Relaxed structures from a DFT study of Li on Zn's site in MgZnO2 (Pmc21)

They can include metastable forms and reference structures, such as a clean host or a free molecule. Learned potentials proposed many of the starting structures, and made any amorphous part.

A periodic cell (LiMg16O32Zn15, charge +1, net moment 2 μB), relaxed in DD-RSH-CAM with forces of up to 0.11 eV/Å left:
64
Lattice="-6.5291 5.614 5.1527 -6.5291 5.614 -5.1527 -6.5291 -5.614 5.1527" pbc="T T T"
Mg -6.523 4.524 -2.639
Mg -9.787 4.676 -2.556
O -8.163 3.756 -1.992
O -4.885 3.753 -1.995
O -9.798 6.542 -1.974
Mg -9.797 0.948 -0.001
Mg -3.269 0.945 -0.005
Mg -6.536 0.956 0.007
Zn -11.433 3.726 -0.014
Zn -8.156 3.727 -0.003
Zn -4.892 3.739 0
Mg -9.81 6.571 -0.01
Zn -11.41 9.355 -0.004
O -11.44 1.857 0.569
O -8.168 1.855 0.582
O -4.894 1.851 0.579
O -13.061 4.702 0.584
O -9.794 4.694 0.583
O -6.531 4.669 0.629
O -11.432 7.474 0.592
O -13.056 10.314 0.587
Li -11.15 1.66 2.332
Zn -14.819 1.946 2.505
Mg -13.175 4.749 2.513
Mg -9.673 4.731 2.514
Mg -9.779 -0.947 2.574
Mg -6.541 -0.934 2.593
Zn -8.173 1.845 2.574
Zn -4.918 1.868 2.564
Mg -6.514 4.628 2.597
Zn -14.713 7.483 2.573
Zn -11.421 7.478 2.575
O -4.898 -1.854 3.135
O -8.157 -1.859 3.161
O -9.773 0.898 3.181
O -6.527 0.925 3.179
O -8.158 3.745 3.16
O -4.885 3.742 3.166
O -14.702 3.768 3.157
O -16.323 6.53 3.185
O -9.792 6.534 3.184
O -13.065 6.551 3.187
O -13.291 0.797 3.283
O -11.429 4.031 3.254
Mg -6.523 -4.662 5.113
Zn -8.172 -1.856 5.136
Mg -9.79 0.943 5.124
Mg -6.531 0.965 5.138
Zn -8.166 3.737 5.145
Zn -14.7 3.748 5.162
Mg -13.07 0.934 5.347
Zn -11.425 3.746 5.348
O -8.159 -3.756 5.714
O -14.711 1.861 5.748
O -11.425 1.854 5.737
O -8.165 1.86 5.742
O -9.797 -0.92 5.761
O -16.322 4.694 5.756
O -13.067 4.697 5.767
O -9.786 4.699 5.776
Mg -9.819 -0.936 7.724
Zn -14.702 1.891 7.741
Zn -11.41 1.865 7.762
O -13.064 0.907 8.283
